Computed values

Within r²SCAN, NbIr$_2$B$_2$ in Cc (elements: Ir and Nb) is found to have a lowest E$_f$(Ir_Nb + Nb_Ir) of 2.13 eV.
BaMgZnP$_2$ in P3m1 was studied in r2SCAN+rVV10, where its heat of formation equals -0.96 eV/atom.
Ag$_2$SiS$_3$ in Cmc2$_1$ was studied in r2SCAN+rVV10, where its shear modulus equals 14 GPa and its E equals 38 GPa.
LiTaCoIn in F$\bar{4}$3m was studied in r²SCAN, where its heat of formation equals -0.08 eV/atom.